DFT results

| Crystal | Method | Calculated VBM–CBM gap [eV] | experimental value |
|---|---|---|---|
| gallium phosphide | DFT-LDA | 1.45 | band gap 2.26 eV (approximate) |